DFT results

| Compound | Case | Method | Remark | Initial-state chemical shift of the O 1s binding energy from its mean in the defect-free film [eV] | Initial-state oxygen 1s core-electron binding energy minus that of the same atom without the defect [eV] |
|---|---|---|---|---|---|
| amorphous InGaZnO4 | O atom (bonded to 2 In and 1 Zn; 2.64 Å from the defect) at an O vacancy holding two H (charge 0; as two H on metals; the missing O was bonded to 1 Ga and 3 Zn; nearest metals Zn at 1.7 Å, Zn at 1.9 Å, Zn at 2.5 Å, Ga at 3.1 Å and In at 3.4 Å) | DFT (r2SCAN) | not checked against measurements; a learned potential made the glass; with the core hole its sign may differ | -0.67 | -0.32 |